Simulation summary

According to RPBE, NO on a (2×1)-O overlayer at threefold hollows on W(110), θ_O = 1/2 ML (molecular adsorbate, areal density 0.88 nm⁻²) has a shortest interfacial N-W bond, adsorbate N to substrate W of 2.02 Å.